First-principles data

Task: estimate the SOGGA result for BaSrIn$_2$O$_6$ (No. 225) (remark: doubtful: the cell and its end members may not have kept one structure).
Answer: energy of mixing from BaInO3 and SrInO3 in the Pm-3m structure 2.373 meV/atom